Formula, Symmetry, System, Theory, Remark, Result
ordered Zr0.25Ti0.75N, "C2/m, monoclinic", "(010) surface, 4.6 Å thick film", DFT (PBE), doubtful: it includes the strain energy of another functional's geometry, surface energy 2.83 J/m²
AlCuIn, -, "(110) slab, ≈9 Å thick, In → Tl substitution at the outermost In sites", DFT (PBE), -, mean distance to the nearest neighbour 2.613 Å; height between the outermost atoms 7.517 Å; distance from a replaced site to the nearest atom of the rest of the film 2.855 Å
HfSSe3Zr, "P3m1, trigonal", "bismuth incorporated on the selenium sublattice (Bi_Se) (site 1 of 3), site fraction 1/12", PBE+D3(BJ), -, lattice constant a 3.675 Å; lattice constant c 12.20 Å; mean distance from the doped site to its 3 nearest neighbours 3.029 Å; change in volume per atom 0.672 %
YSc5N6, P-3m1, "neutral Sc vacancy (site 3 of 3), 36-atom cell", DFT-LDA, -, mean outward shift of the defect site's first shell of neighbours 0.163 Å; largest shift of a host atom 0.165 Å